DFT results

r²SCAN ΔSCF run on TaN(001)/a-HfO2/TaN(001) stack with 4.8 extra O atoms per nm², Ta atom (bonded to 1 H at 1.78 Å, 2 O at 2.03 to 2.10 Å and 5 N at 2.25 to 2.44 Å; bonded to the added H; 0.5 Å outside the electrode's outer plane) at interstitial H (1.8 Å into the amorphous HfO2 from the electrode's outer plane) in a stack (remark: atoms' shifts narrowly missed their lab check; one small model of the interface; the stack has a lower, rebuilt form) finished: Fermi-referenced Ta 4f binding energy of the solid minus the vacuum-referenced value for TaF5 gas = -10.81 eV, Ta 4f binding energy shift with respect to the average peak position within the electrode without the defect = 1.05 eV
PBEsol ΔSCF on r²SCAN geometries run on TaN(001)/a-SiO2/TaN(001) stack with 4.0 extra O atoms per nm², Ta atom (bonded to 6 N at 1.78 to 2.54 Å; bonded to the added N; in the electrode's outer plane) at interstitial N (2.0 Å into the amorphous SiO2 from the electrode's outer plane) in a stack (remark: atoms' shifts narrowly missed their lab check; one small model of the interface; atoms move off their sites) finished: Fermi-referenced Ta 4f binding energy of the solid minus the vacuum-referenced value for TaF5 gas = -11.27 eV, Ta 4f binding energy shift with respect to the average peak position within the electrode without the defect = 0.09 eV, initial-state part of ΔEB(Ta 4f) w.r.t. the mean EB of interior electrode sites with the defect absent = -0.30 eV, Ta 4f CLS, final-state part (ref. electrode interior mean, no defect) = 0.39 eV